We ran HSE06 on SrAcCuSe3 (Cmcm) and found that its magnetic moment is 0.00 Bohr magnetons per atom.

We ran PBE on AgPdTb2 (Fm-3m, cubic) (remark: 4f moments left out) and found that its magnetic moment is 0.00 Bohr magnetons per atom.